Simulation summary

zinc-blende InP, uniaxial strain ε = +2.4% along [110] / DFT-PBE / energy relative to the unstrained structure 3.784 meV/atom / uniaxial stress σ (positive in tension) 1.919 GPa
zinc-blende ZnSe (F-43m), -2% uniaxial strain along [111] / PBEsol on HSE06 bands with spin–orbit coupling / spherically averaged electron mobility μn (300 K) 803.2 cm2/V·s / μe along the stress axis at 300 K 783.1 cm2/V·s / average electron mobility perpendicular to the stress at 300 K 813.3 cm2/V·s / orientation-averaged mobility of holes at 300 K 110.1 cm2/V·s / hole mobility along the stress direction at 300 K 200.0 cm2/V·s / mean hole mobility transverse to the applied stress at 300 K 65.15 cm2/V·s; vs experimental value: unstrained ZnSe (F-43m): electron mobility 0.053 m²/(V s) (300 K); unstrained ZnSe (zincblende, F-43m): hole mobility 28 cm²/(V s) (300 K, intrinsic)